First-principles data

* RuNiAl2 (P4/mmm): GGA-PBE incompressibility 175 GPa
* Sr3Ca5 (I4/mmm, tetragonal): MACE-MPA-0 (machine-learned potential) incompressibility 15 GPa
* Co3PtPd8Ni4 (R3m, rhombohedral): MACE-MPA-0 (machine-learned potential) incompressibility 179 GPa
* TiNbRu2 (P4/mmm, tetragonal): PET-OMat-S (machine-learned potential) incompressibility 217 GPa
* L12 CuPt3 (Pm-3m, cubic): MACE-MPA-0 (machine-learned potential) incompressibility 219 GPa
* In2GaP3 (Cmc21): DFT-LDA incompressibility 77 GPa
* AuInSn (R-3m, rhombohedral): GGA-PBEsol incompressibility 75 GPa
* Al3GaAs4 (Pm-3m, cubic): GFN1-xTB (tight binding) incompressibility 85 GPa
* Pd2Ni3 (Immm, orthorhombic): MEAM (force field) incompressibility 186 GPa
* Al6As3PSb2 (C2, monoclinic): GGA-PBEsol incompressibility 67 GPa
* CuPd3 (Pm-3m): MEAM (force field) incompressibility 185 GPa
* Al3GaSb4 (P-43m): PBE+D3 incompressibility 53 GPa
* In4BiP3 (I4mm, tetragonal): PET-MAD-S 1.6 (machine-learned potential) incompressibility 34 GPa
* La4Hf3ZrO14 (R-3m, rhombohedral): r2SCAN meta-GGA incompressibility 174 GPa
* Mo3ReS8 (Pmm2, orthorhombic): PBE+D3(BJ) incompressibility 57 GPa
* Cs3KPt2C4 (P3m1, trigonal): GGA-PBE incompressibility 34 GPa
* ZnSe (P4/nmm): MACE-MPA-0+D3(BJ) (machine-learned potential) incompressibility 27 GPa [observed: ZnSe (zincblende, F-43m): bulk modulus 62.4 GPa]
* CuGaS2 (P3m1): SevenNet-0 (machine-learned potential) incompressibility 65 GPa [observed: CuGaS2 (chalcopyrite, I-42d): bulk modulus 94 GPa]
* Au2AlGa3 (Pn-3m, cubic): GGA-PBE incompressibility 74 GPa
* InGa2As3 (I-4m2, tetragonal): GGA-PBE incompressibility 56 GPa
* Ag2CuAl (P3m1): EAM (force field) incompressibility 107 GPa
* Lu4AlGa3O12 (R3, rhombohedral): MACE-MPA-0 (machine-learned potential) incompressibility 179 GPa
* Ba3Ca3Hg4 (Amm2): MACE-MPA-0 (machine-learned potential) incompressibility 22 GPa
* Fe3Co2Ni (Cmmm, orthorhombic): MEAM (force field) (remark: doubtful: it relaxed to a cell whose proportions differ from the given one's by over 8%) incompressibility 204 GPa
* Nd2AlGaO6 (R-3, rhombohedral): MACE-MPA-0 (machine-learned potential) incompressibility 181 GPa
* Nb3Mo4 (C2/m, monoclinic): MACE-MPA-0 (machine-learned potential) incompressibility 263 GPa
* Nb2Mo2SeS5 (Pm): PET-OMat-S (machine-learned potential) incompressibility 80 GPa
* BaCaPd4As4 (I4/mmm, tetragonal): MACE-MPA-0 (machine-learned potential) incompressibility 49 GPa
* zinc-blende InP (F-43m, cubic): GGA-PBE incompressibility 61 GPa [observed: bulk modulus 72.5 GPa]
* NiPtCo2Al8 (P422): MACE-MPA-0 (machine-learned potential) incompressibility 116 GPa
* BaSr3F4Cl4 (I4mm, tetragonal): GGA-PBE incompressibility 45 GPa
* Al5GaN6 (P31m): GGA-PBEsol incompressibility 200 GPa